According to r2SCAN+D3(BJ), a 2D sheet of CuB2C8N8 (space group No. 12) (2 monolayers) has an IP of 9.2 eV.